DFT results

hexagonal La2O3 [P-3m1], Sr on La's site next to interstitial H, charge -1, spin 1/2, about Cs symmetry, nucleus: Sr with 7 O at 2.44 to 2.87 Å and 1 H at 2.71 Å, part of the defect, 2.71 Å from the atom with the most spin; hybrid DFT (HSE06) (remark: this charge is never the stable one; the isotropic part lacks core polarization); smallest-magnitude principal value of the ⁸⁷Sr hyperfine tensor: 3.22 MHz; ⁸⁷Sr principal hyperfine coupling constant of intermediate magnitude: 3.50 MHz; strontium-87 hyperfine tensor eigenvalue with the largest absolute value: 3.54 MHz